Relaxed structures from a DFT study of these cases:
- an O vacancy with added H and F near the interface of SiO2 on the polar faces of 4H-SiC
- an O vacancy near the interface of SiO2 on the polar faces of 4H-SiC

They can include metastable forms and reference structures, such as a clean host or a free molecule. Learned potentials proposed many of the starting structures, and made any amorphous part.

A periodic cell (C91FH9O62Si120), relaxed in r2SCAN:
283
Lattice="11.0972 0 0 -0.4268 11.089 0 -0.8096 0.6209 25.9901" pbc="T T T"
C 4.067 4.632 0.486
C 4.944 1.629 0.625
C 3.176 7.625 0.618
C 7.969 1.043 0.725
C 0.98 5.301 0.725
C 6.163 6.861 0.693
C 8.281 9.028 0.693
C 10.862 0.097 0.781
C 1.89 2.376 0.754
C 10.017 3.053 0.792
C 7.039 3.889 0.773
C 9.19 6.067 0.81
C 0.189 8.284 0.802
C 5.315 9.813 0.77
C 2.327 10.557 0.755
Si 3.633 2.893 1.216
Si 2.761 5.851 1.161
Si 6.602 2.173 1.338
Si 5.742 5.127 1.284
Si 7.858 7.321 1.344
Si 4.884 8.084 1.324
Si 1.901 8.816 1.338
Si 7.041 10.321 1.262
Si 1.468 0.656 1.381
Si 0.612 3.576 1.379
Si 8.742 4.318 1.388
Si -0.219 6.582 1.434
Si 9.988 9.49 1.382
Si 4.044 11.04 1.35
Si 9.641 1.36 1.492
C 2.756 5.839 3.118
C 6.598 2.147 3.228
C 3.626 2.893 3.151
C 5.731 5.108 3.187
C 7.879 7.315 3.228
C 4.882 8.069 3.209
C 1.91 8.801 3.227
C 7.039 10.309 3.184
C 4.042 11.032 3.232
C 1.475 0.663 3.26
C 9.605 1.382 3.327
C 0.624 3.605 3.258
C 8.739 4.354 3.26
C -0.217 6.566 3.287
C 10.003 9.513 3.261
Si 5.313 3.382 3.834
Si 2.347 4.12 3.813
Si 7.44 5.59 3.849
Si 4.453 6.337 3.817
Si 1.502 7.067 3.846
Si 6.596 8.567 3.83
Si 6.176 0.425 3.854
Si 3.191 1.174 3.85
Si 0.215 1.89 3.916
Si 8.302 2.628 3.885
Si 10.449 4.838 3.888
Si 9.585 7.797 3.887
Si 3.611 9.303 3.858
Si 0.623 10.02 3.877
Si 8.73 10.745 3.895
C 6.173 0.411 5.749
C 5.315 3.375 5.738
C 2.347 4.118 5.729
C 7.443 5.59 5.742
C 4.457 6.338 5.723
C 1.497 7.067 5.744
C 6.592 8.56 5.732
C 3.188 1.167 5.755
C 0.204 1.89 5.791
C 8.299 2.625 5.766
C 10.445 4.843 5.767
C 9.586 7.8 5.769
C 3.611 9.298 5.755
C 0.625 10.022 5.772
C 8.726 10.748 5.776
Si 1.485 0.662 6.4
Si 9.581 1.388 6.384
Si 6.588 2.132 6.375
Si 3.616 2.886 6.383
Si 0.643 3.622 6.378
Si 8.729 4.355 6.37
Si 5.731 5.105 6.358
Si 2.766 5.837 6.379
Si -0.214 6.572 6.37
Si 7.866 7.321 6.361
Si 4.887 8.061 6.368
Si 1.911 8.792 6.387
Si 10.013 9.525 6.397
Si 7.017 10.271 6.394
Si 4.04 11.02 6.387
C 8.73 4.351 8.247
C 5.727 5.106 8.244
C -0.212 6.576 8.246
C 7.862 7.325 8.238
C 1.482 0.663 8.291
C 9.578 1.384 8.257
C 6.582 2.121 8.26
C 3.616 2.879 8.285
C 0.646 3.622 8.257
C 2.76 5.835 8.279
C 4.888 8.057 8.266
C 1.909 8.791 8.279
C 10.013 9.529 8.281
C 7.015 10.273 8.287
C 4.037 11.014 8.286
Si 10.039 3.1 8.849
Si 6.991 3.852 8.84
Si 9.162 6.107 8.828
Si 7.874 0.912 8.916
Si 4.884 1.644 8.942
Si 1.911 2.394 8.924
Si 4.034 4.602 8.92
Si 1.053 5.341 8.911
Si 6.164 6.824 8.893
Si 3.189 7.558 8.917
Si 0.199 8.295 8.902
Si 8.299 9.038 8.903
Si 5.309 9.777 8.924
Si 2.335 10.516 8.918
Si -0.662 11.259 8.909
C 10.047 3.087 10.709
C 6.98 3.842 10.692
C 9.16 6.111 10.677
C 7.876 0.915 10.828
C 1.906 2.401 10.83
C 4.036 4.601 10.83
C 1.048 5.336 10.821
C 6.164 6.821 10.794
C 3.191 7.558 10.824
C 0.193 8.288 10.794
C 8.298 9.034 10.797
C 5.308 9.774 10.832
C 2.331 10.516 10.808
C -0.667 11.265 10.803
C 4.879 1.641 10.877
Si 8.729 4.346 11.106
Si 1.476 0.666 11.413
Si 5.768 5.083 11.404
Si -0.263 6.555 11.403
Si 7.882 7.29 11.396
Si 1.896 8.792 11.423
Si 10.013 9.533 11.405
Si 7.023 10.267 11.438
Si 9.585 1.418 11.454
Si 6.604 2.158 11.46
Si 3.598 2.891 11.507
Si 0.599 3.613 11.451
Si 2.76 5.835 11.459
Si 4.896 8.049 11.473
Si 4.025 10.988 11.496
C 8.732 4.33 12.83
C 1.483 0.664 13.271
C 5.808 5.069 13.291
C -0.297 6.527 13.307
C 7.898 7.259 13.294
C 1.875 8.788 13.295
C 10.016 9.547 13.278
C 7.031 10.256 13.316
C 9.583 1.442 13.433
C 6.617 2.176 13.395
C 0.555 3.613 13.396
C 2.773 5.847 13.366
C 4.909 8.04 13.421
C 4.022 10.967 13.432
C 3.575 2.909 13.471
Si 7.632 5.428 13.811
Si 8.354 2.872 13.889
Si 10.19 4.783 13.854
Si 4.54 6.283 13.944
Si 1.41 7.065 13.895
Si 9.587 7.809 13.876
Si 0.617 10.035 13.894
Si 8.728 10.767 13.932
Si 6.195 0.412 13.974
Si 3.165 1.136 13.982
Si 0.229 1.862 13.981
Si 5.336 3.401 13.986
Si 2.229 4.181 14.038
Si 6.655 8.512 13.962
Si 3.545 9.2 14.053
C 8.72 4.401 15.155
H 1.231 7.155 15.334
H 6.228 0.415 15.448
O 9.514 7.959 15.513
O 0.671 10.204 15.542
O 2.974 1.013 15.621
O 0.455 1.653 15.639
O 5.454 3.597 15.627
O 1.925 4.454 15.648
O 4.74 6.13 15.578
O 6.966 8.55 15.593
O 8.712 10.526 15.567
O 3.287 8.919 15.669
Si 8.446 9.022 16.146
Si 1.539 0.531 16.239
H 8.706 4.456 16.239
Si 5.095 4.876 16.558
H 10.471 1.922 16.918
Si 2.288 5.114 17.089
O 2.303 6.726 17.07
Si 2.981 8.198 17.11
O 3.768 4.557 17.428
O 7.527 1.686 17.517
O 5.844 10.261 17.539
O 6.163 5.213 17.718
O 8.648 9.03 17.727
O 10.16 1.831 17.832
O 4.434 8.008 17.788
O 1.211 11.476 17.84
Si 6.389 0.696 18.082
O 4.957 1.454 18.078
O 2.034 9.076 18.09
O 1.346 4.604 18.303
Si 8.765 2.368 18.368
O 8.704 3.996 18.375
Si 5.413 9.024 18.544
O 8.878 6.62 18.803
Si 8.271 8.107 18.998
Si 1.398 10.289 18.963
O 6.654 8.139 19.074
O 2.81 2.64 19.22
Si 5.774 5.077 19.325
Si 4.37 2.289 19.358
Si 8.634 5.172 19.494
O 5.275 3.573 19.644
Si 1.734 3.757 19.641
O -0.059 10 19.598
F 6.37 11.453 19.593
H 4.78 6.053 19.757
O 4.602 9.667 19.77
O 8.569 1.911 19.887
O 7.156 5.244 20.149
O 0.408 3.067 20.255
O 8.863 8.762 20.336
O 2.333 10.604 20.273
O 4.557 1.283 20.598
O 9.69 4.899 20.682
Si 3.908 10.77 20.717
O 2.362 4.712 20.827
Si 10.02 9.772 20.836
Si 8.752 1.333 21.371
Si -0.577 3.7 21.39
O 9.294 11.12 21.355
O 1.069 6.794 21.742
O 9.567 2.579 22.021
O -0.287 9.067 22.063
O 7.355 1.033 22.17
Si 1.656 5.336 22.155
O 4.633 10.548 22.161
O 0.395 4.358 22.527
Si 0.178 7.696 22.753
Si 5.647 11.521 23.009
O 9.97 6.824 23.202
O 2.581 5.557 23.466
O 5.17 1.521 23.766
O 1.128 7.973 24.043
O 8.848 4.474 24.112
O 4.122 3.7 24.201
O 5.108 5.99 24.306
O 3.936 8.171 24.262
O 6.677 8.262 24.274
O 2.425 10.137 24.334
O 8.736 10.37 24.34
O 6.212 10.689 24.265
O 0.012 11.219 24.339
O 2.605 1.602 24.366
O 9.802 2.036 24.404
Si 9.605 5.894 24.47
Si 3.7 5.181 24.584
Si 4.078 2.199 24.72
Si 5.329 7.516 24.815
Si 2.449 8.575 24.761
Si 7.329 9.682 24.827
Si 1.511 11.325 24.904
Si 9.655 11.614 24.914
Si 8.804 3.135 25.058
O 7.432 2.168 25.315
O -0.077 5.682 25.281
O 8.56 6.778 25.352
H 0.991 3.003 25.65
H 6.264 4.498 25.669
H -0.644 8.859 25.697
H 4.476 10.449 25.666

A periodic cell (C91FH9O62Si120), relaxed in r2SCAN:
283
Lattice="11.0972 0 0 -0.4268 11.089 0 -0.8096 0.6209 25.9901" pbc="T T T"
C 4.073 4.633 0.494
C 4.949 1.63 0.633
C 3.183 7.625 0.625
C 7.975 1.042 0.73
C 0.985 5.301 0.729
C 6.169 6.861 0.697
C 8.286 9.027 0.697
C 10.867 0.102 0.776
C 1.897 2.378 0.756
C 10.024 3.052 0.792
C 7.045 3.889 0.775
C 9.195 6.067 0.815
C 0.195 8.286 0.803
C 5.32 9.814 0.773
C 2.333 10.558 0.757
Si 3.639 2.894 1.222
Si 2.767 5.851 1.166
Si 6.609 2.173 1.342
Si 5.749 5.128 1.289
Si 7.864 7.321 1.349
Si 4.89 8.084 1.328
Si 1.907 8.817 1.34
Si 7.047 10.321 1.265
Si 1.474 0.658 1.381
Si 0.618 3.577 1.382
Si 8.748 4.317 1.391
Si -0.214 6.583 1.436
Si 9.994 9.493 1.38
Si 4.049 11.041 1.355
Si 9.647 1.361 1.494
C 2.761 5.84 3.123
C 6.604 2.149 3.231
C 3.631 2.895 3.155
C 5.737 5.109 3.191
C 7.884 7.317 3.232
C 4.888 8.07 3.213
C 1.915 8.803 3.23
C 7.044 10.31 3.188
C 4.046 11.034 3.236
C 1.48 0.665 3.26
C 9.611 1.385 3.329
C 0.629 3.606 3.261
C 8.744 4.355 3.263
C -0.212 6.569 3.289
C 10.008 9.516 3.261
Si 5.319 3.384 3.838
Si 2.351 4.122 3.817
Si 4.458 6.339 3.82
Si 1.507 7.069 3.849
Si 6.601 8.569 3.834
Si 6.181 0.427 3.857
Si 3.196 1.176 3.853
Si 0.22 1.892 3.918
Si 8.307 2.63 3.888
Si 10.454 4.841 3.891
Si 7.446 5.592 3.852
Si 9.59 7.8 3.889
Si 3.616 9.305 3.861
Si 0.628 10.023 3.879
Si 8.735 10.747 3.897
C 5.32 3.378 5.741
C 2.351 4.122 5.732
C 7.448 5.593 5.745
C 4.461 6.341 5.726
C 1.5 7.07 5.747
C 6.597 8.563 5.735
C 6.177 0.414 5.752
C 3.192 1.17 5.757
C 0.208 1.894 5.793
C 8.304 2.628 5.769
C 10.45 4.846 5.77
C 9.591 7.803 5.771
C 3.615 9.301 5.758
C 0.629 10.026 5.774
C 8.731 10.751 5.778
Si 1.489 0.665 6.403
Si 9.586 1.392 6.386
Si 6.592 2.135 6.377
Si 3.62 2.89 6.385
Si 0.647 3.626 6.381
Si 8.734 4.358 6.372
Si 5.735 5.108 6.361
Si 2.769 5.841 6.382
Si -0.21 6.575 6.373
Si 7.87 7.324 6.364
Si 4.891 8.064 6.371
Si 1.914 8.795 6.39
Si 10.017 9.528 6.4
Si 7.022 10.275 6.396
Si 4.044 11.023 6.389
C 5.73 5.11 8.246
C -0.209 6.58 8.25
C 7.865 7.33 8.241
C 1.484 0.667 8.293
C 9.582 1.389 8.259
C 6.585 2.126 8.261
C 3.618 2.884 8.286
C 0.648 3.627 8.26
C 8.734 4.356 8.25
C 2.763 5.839 8.282
C 4.891 8.061 8.268
C 1.912 8.794 8.282
C 10.016 9.533 8.284
C 7.019 10.277 8.289
C 4.04 11.018 8.287
Si 6.995 3.858 8.841
Si 9.166 6.112 8.832
Si 7.878 0.916 8.917
Si 4.886 1.65 8.941
Si 1.914 2.399 8.926
Si 10.042 3.105 8.853
Si 4.037 4.607 8.922
Si 1.056 5.346 8.915
Si 6.167 6.829 8.895
Si 3.192 7.563 8.921
Si 0.202 8.299 8.907
Si 8.302 9.043 8.907
Si 5.312 9.781 8.925
Si 2.337 10.52 8.918
Si -0.66 11.264 8.912
C 10.049 3.093 10.714
C 6.984 3.85 10.693
C 9.162 6.117 10.682
C 7.878 0.921 10.828
C 1.908 2.407 10.831
C 4.038 4.607 10.832
C 1.05 5.343 10.825
C 6.166 6.827 10.796
C 3.193 7.565 10.828
C 0.195 8.294 10.799
C 8.3 9.041 10.802
C 5.311 9.779 10.832
C 2.331 10.521 10.807
C -0.666 11.271 10.806
C 4.88 1.648 10.873
Si 8.732 4.353 11.112
Si 1.477 0.672 11.414
Si 5.769 5.091 11.406
Si -0.26 6.561 11.41
Si 7.883 7.296 11.401
Si 1.899 8.797 11.428
Si 10.015 9.539 11.409
Si 7.025 10.274 11.44
Si 9.587 1.423 11.457
Si 6.606 2.168 11.45
Si 3.599 2.898 11.508
Si 0.602 3.62 11.455
Si 2.763 5.841 11.465
Si 4.899 8.055 11.476
Si 4.024 10.994 11.486
C 8.733 4.337 12.837
C 1.484 0.67 13.269
C 5.81 5.076 13.291
C -0.294 6.534 13.315
C 7.898 7.268 13.299
C 1.878 8.796 13.302
C 10.015 9.554 13.282
C 7.025 10.272 13.327
C 9.584 1.448 13.437
C 6.617 2.182 13.383
C 0.557 3.622 13.399
C 2.776 5.855 13.372
C 4.912 8.047 13.424
C 4.025 10.977 13.421
C 3.575 2.917 13.472
Si 7.632 5.434 13.817
Si 6.184 0.43 13.917
Si 8.355 2.876 13.893
Si 10.192 4.789 13.861
Si 1.414 7.073 13.904
Si 9.588 7.816 13.882
Si 0.617 10.043 13.898
Si 8.73 10.775 13.945
Si 3.165 1.145 13.982
Si 0.233 1.87 13.98
Si 5.337 3.408 13.985
Si 2.23 4.191 14.045
Si 4.545 6.29 13.951
Si 6.654 8.519 13.972
Si 3.552 9.208 14.057
C 8.717 4.402 15.163
H 1.237 7.163 15.345
F 6.16 0.488 15.511
O 9.513 7.961 15.516
O 0.668 10.213 15.544
O 2.971 1.014 15.615
O 0.461 1.666 15.633
O 5.466 3.607 15.62
O 4.758 6.14 15.584
O 6.966 8.558 15.601
O 8.719 10.524 15.576
O 1.925 4.473 15.653
O 3.309 8.936 15.675
Si 1.538 0.541 16.239
H 8.699 4.449 16.249
Si 8.447 9.022 16.16
Si 5.109 4.878 16.559
H 10.453 1.953 16.888
Si 2.305 5.133 17.093
O 2.356 6.744 17.07
Si 3.008 8.227 17.123
O 3.777 4.553 17.42
O 7.489 1.759 17.498
O 6.175 5.215 17.722
O 8.666 8.997 17.737
O 5.957 10.294 17.659
O 10.148 1.822 17.797
O 4.445 8.088 17.838
O 1.208 11.485 17.84
O 4.866 1.475 17.999
Si 6.35 0.775 18.121
O 2.016 9.081 18.079
O 1.355 4.646 18.311
Si 8.752 2.31 18.377
O 8.715 3.932 18.517
Si 5.467 9.06 18.602
O 8.876 6.591 18.836
Si 8.288 8.088 19.017
Si 1.398 10.296 18.957
O 6.674 8.114 19.111
O 2.765 2.638 19.214
Si 4.332 2.289 19.311
Si 5.757 5.071 19.323
H 6.599 0.69 19.546
O 5.247 3.567 19.613
Si 1.71 3.767 19.64
Si 8.613 5.164 19.563
O -0.052 10.026 19.614
H 4.756 6.048 19.736
O 8.577 1.628 19.824
O 4.726 9.729 19.858
O 0.356 3.107 20.231
O 7.12 5.242 20.18
O 8.89 8.759 20.347
O 2.358 10.579 20.253
O 4.536 1.307 20.577
Si 3.909 10.8 20.735
O 2.356 4.678 20.849
O 9.66 4.947 20.771
Si 10.049 9.759 20.861
Si 8.757 1.259 21.367
Si -0.608 3.708 21.402
O 9.339 11.082 21.463
O 1.065 6.749 21.755
O 9.493 2.58 21.953
O 7.334 0.962 22.126
O -0.238 9.041 22.063
Si 1.649 5.294 22.177
O 4.56 10.592 22.213
O 0.389 4.31 22.55
Si 0.196 7.668 22.763
Si 5.636 11.517 23.025
O 9.972 6.822 23.213
O 2.571 5.533 23.485
O 5.214 1.549 23.795
O 8.851 4.47 24.112
O 1.145 7.944 24.052
O 4.128 3.701 24.214
O 5.107 5.989 24.31
O 3.945 8.173 24.268
O 6.685 8.257 24.278
O 2.418 10.125 24.336
O 8.74 10.369 24.346
O 6.212 10.679 24.271
O 0.02 11.228 24.339
O 2.628 1.591 24.364
O 9.801 2.034 24.376
Si 9.606 5.89 24.476
Si 3.702 5.179 24.596
Si 4.092 2.2 24.732
Si 5.335 7.514 24.82
Si 2.456 8.567 24.767
Si 7.334 9.678 24.831
Si 1.519 11.322 24.905
Si 9.659 11.617 24.907
Si 8.813 3.13 25.057
O 7.449 2.158 25.32
O -0.076 5.676 25.287
O 8.56 6.773 25.357
H 1 3.007 25.651
H 6.269 4.498 25.671
H -0.638 8.859 25.698
H 4.48 10.448 25.67

A periodic cell (C91FH9O62Si120, charge +1, net moment 1 μB), relaxed in r2SCAN:
283
Lattice="11.0972 0 0 -0.4268 11.089 0 -0.8096 0.6209 25.9901" pbc="T T T"
C 4.061 4.633 0.497
C 4.93 1.634 0.641
C 3.173 7.622 0.618
C 7.962 1.036 0.725
C 1.887 2.379 0.748
C 0.973 5.298 0.717
C 6.16 6.859 0.689
C 8.277 9.023 0.69
C 2.319 10.556 0.746
C 10.852 0.108 0.752
C 10.015 3.048 0.773
C 7.035 3.886 0.765
C 9.184 6.063 0.807
C 0.184 8.285 0.791
C 5.305 9.813 0.773
Si 3.625 2.897 1.227
Si 2.755 5.851 1.161
Si 6.598 2.172 1.336
Si 5.74 5.126 1.283
Si 7.855 7.317 1.342
Si 4.88 8.082 1.323
Si 1.897 8.815 1.332
Si 7.035 10.317 1.261
Si 1.461 0.658 1.367
Si 0.607 3.576 1.372
Si 8.738 4.313 1.38
Si -0.224 6.582 1.425
Si 9.985 9.495 1.366
Si 4.034 11.039 1.352
Si 9.634 1.361 1.484
C 2.753 5.84 3.116
C 1.471 0.665 3.248
C 6.598 2.147 3.224
C 3.622 2.896 3.154
C 5.732 5.108 3.184
C 7.878 7.316 3.225
C 4.881 8.068 3.207
C 1.908 8.802 3.221
C 10.003 9.517 3.248
C 7.037 10.308 3.182
C 4.037 11.033 3.231
C 9.605 1.384 3.32
C 0.621 3.606 3.251
C 8.738 4.352 3.253
C -0.219 6.569 3.279
Si 6.174 0.425 3.849
Si 3.187 1.175 3.845
Si 5.313 3.383 3.83
Si 2.343 4.123 3.809
Si 7.441 5.59 3.843
Si 4.452 6.337 3.811
Si 1.5 7.069 3.84
Si 6.595 8.567 3.826
Si 0.214 1.892 3.908
Si 8.302 2.629 3.879
Si 10.448 4.841 3.881
Si 9.585 7.801 3.878
Si 3.61 9.303 3.853
Si 0.622 10.023 3.868
Si 8.73 10.747 3.887
C 6.175 0.414 5.745
C 5.318 3.378 5.734
C 2.346 4.124 5.724
C 7.447 5.592 5.737
C 4.458 6.339 5.718
C 1.498 7.071 5.74
C 6.595 8.562 5.728
C 3.189 1.17 5.751
C 0.207 1.895 5.785
C 8.303 2.628 5.762
C 10.447 4.847 5.762
C 9.59 7.805 5.763
C 3.612 9.3 5.751
C 0.627 10.027 5.766
C 8.73 10.752 5.77
Si 1.487 0.666 6.393
Si 9.586 1.392 6.375
Si 6.591 2.135 6.366
Si 3.616 2.892 6.372
Si 0.644 3.626 6.371
Si 8.732 4.358 6.364
Si 5.734 5.108 6.35
Si 2.767 5.842 6.371
Si -0.212 6.576 6.363
Si 7.87 7.323 6.353
Si 4.889 8.062 6.358
Si 1.913 8.796 6.38
Si 10.017 9.53 6.389
Si 7.021 10.274 6.384
Si 4.042 11.023 6.378
C 8.737 4.357 8.245
C 5.733 5.111 8.239
C -0.207 6.582 8.245
C 7.869 7.329 8.233
C 1.487 0.669 8.289
C 9.588 1.39 8.252
C 6.588 2.127 8.254
C 3.617 2.888 8.274
C 0.65 3.628 8.255
C 2.765 5.841 8.276
C 4.892 8.06 8.257
C 1.914 8.797 8.277
C 10.021 9.536 8.278
C 7.022 10.277 8.281
C 4.041 11.02 8.281
Si 10.044 3.107 8.844
Si 7 3.859 8.833
Si 9.168 6.113 8.824
Si 7.884 0.917 8.901
Si 4.886 1.655 8.921
Si 1.915 2.401 8.914
Si 4.04 4.61 8.907
Si 1.058 5.347 8.903
Si 6.171 6.829 8.883
Si 3.195 7.565 8.908
Si 0.206 8.301 8.897
Si 8.307 9.041 8.894
Si 5.315 9.778 8.908
Si 2.339 10.523 8.911
Si -0.654 11.265 8.903
C 10.056 3.096 10.712
C 6.992 3.846 10.687
C 9.168 6.117 10.679
C 7.899 0.921 10.812
C 4.873 1.667 10.849
C 1.912 2.41 10.833
C 4.045 4.614 10.826
C 1.057 5.344 10.82
C 6.174 6.826 10.79
C 3.199 7.567 10.823
C 0.204 8.296 10.796
C 8.311 9.039 10.788
C 5.318 9.766 10.815
C 2.343 10.526 10.808
C -0.652 11.274 10.81
Si 8.735 4.353 11.106
Si 1.49 0.674 11.407
Si 9.596 1.426 11.442
Si 6.608 2.142 11.44
Si 0.607 3.625 11.446
Si 5.783 5.088 11.39
Si -0.253 6.563 11.396
Si 7.89 7.3 11.388
Si 1.909 8.801 11.416
Si 10.021 9.54 11.396
Si 7.027 10.28 11.417
Si 3.607 2.907 11.475
Si 2.768 5.845 11.45
Si 4.907 8.054 11.458
Si 4.063 11.008 11.468
C 8.748 4.342 12.835
C 1.492 0.68 13.305
C 5.822 5.084 13.286
C -0.281 6.537 13.308
C 7.907 7.268 13.298
C 1.886 8.792 13.304
C 10.029 9.558 13.28
C 7.075 10.23 13.317
C 9.589 1.45 13.439
C 6.647 2.217 13.404
C 0.57 3.629 13.41
C 2.786 5.858 13.365
C 4.921 8.054 13.419
C 3.991 10.962 13.447
Si 6.194 0.423 13.471
C 3.592 2.924 13.473
Si 7.647 5.439 13.81
Si 3.181 1.161 13.901
Si 8.375 2.891 13.896
Si 10.203 4.802 13.858
Si 4.554 6.296 13.931
Si 1.421 7.069 13.9
Si 9.599 7.815 13.865
Si 0.627 10.032 13.883
Si 8.744 10.773 13.944
Si 0.221 1.888 13.98
Si 5.36 3.423 13.971
Si 2.243 4.203 14.041
Si 6.666 8.513 13.974
Si 3.555 9.197 14.052
C 8.74 4.414 15.166
H 1.266 7.147 15.348
O 9.53 7.956 15.502
O 0.683 10.211 15.549
O 5.467 3.599 15.619
O 4.764 6.152 15.57
O 6.966 8.579 15.616
O 8.727 10.525 15.585
O 2.944 1.067 15.688
O 0.427 1.68 15.664
O 1.983 4.465 15.666
O 3.322 8.952 15.683
F 5.926 0.406 15.76
Si 8.468 9.008 16.148
Si 1.4 0.523 16.284
H 8.727 4.464 16.252
H 3.637 1.301 16.372
Si 5.153 4.904 16.536
H 10.317 1.879 17.045
Si 2.365 5.123 17.106
O 2.406 6.74 17.116
Si 3.053 8.229 17.128
Si 6.149 0.735 17.308
O 7.335 1.789 17.398
O 3.844 4.548 17.425
O 4.719 1.462 17.682
O 6.238 5.263 17.673
O 8.697 8.96 17.724
O 4.51 8.139 17.812
O 9.937 1.539 17.865
O 1.197 11.505 17.861
O 5.973 10.398 17.983
O 2.077 9.116 18.078
O 1.457 4.562 18.322
Si 8.567 2.162 18.411
O 8.689 3.774 18.541
O 8.901 6.48 18.726
Si 5.51 9.005 18.718
Si 8.354 7.988 18.968
Si 1.44 10.301 18.979
O 6.74 8.046 19.095
Si 4.463 2.211 19.158
O 2.912 2.577 19.308
Si 5.836 5.013 19.264
O 5.439 3.443 19.392
Si 8.657 5.078 19.515
O 0.012 10.002 19.642
Si 1.814 3.711 19.669
H 4.773 5.889 19.741
O 8.167 1.419 19.783
O 4.754 9.46 20.053
O 4.969 1.079 20.175
O 0.456 3.01 20.198
O 7.173 5.197 20.153
O 2.453 10.67 20.203
O 9.004 8.598 20.299
O 9.753 4.884 20.675
Si 4.012 10.732 20.697
Si 10.062 9.689 20.843
O 2.398 4.649 20.875
Si 8.653 1.163 21.304
Si -0.561 3.619 21.325
O 9.249 10.996 21.336
O 9.475 2.491 21.742
O 1.036 6.702 21.746
O -0.234 9.027 22.076
O 7.318 0.93 22.2
Si 1.634 5.257 22.185
O 4.478 10.718 22.235
O 0.391 4.226 22.505
Si 0.188 7.637 22.765
Si 5.608 11.535 23.089
O 9.957 6.799 23.198
O 2.527 5.522 23.502
O 5.227 1.591 23.848
O 1.144 7.915 24.043
O 8.838 4.456 24.086
O 4.082 3.701 24.208
O 9.775 2.032 24.306
O 5.078 5.986 24.3
O 3.939 8.18 24.256
O 6.679 8.242 24.265
O 2.387 10.112 24.32
O 8.7 10.382 24.317
O 6.15 10.639 24.298
O -0.002 11.228 24.321
O 2.621 1.576 24.353
Si 9.586 5.875 24.469
Si 3.674 5.18 24.605
Si 4.063 2.212 24.755
Si 5.323 7.509 24.812
Si 2.446 8.559 24.762
Si 7.316 9.665 24.83
Si 1.498 11.313 24.895
Si 9.634 11.624 24.88
Si 8.804 3.119 25.038
O 7.456 2.13 25.314
O -0.093 5.667 25.275
O 8.541 6.758 25.347
H 0.997 3.012 25.643
H 6.259 4.496 25.66
H -0.645 8.859 25.686
H 4.46 10.444 25.671
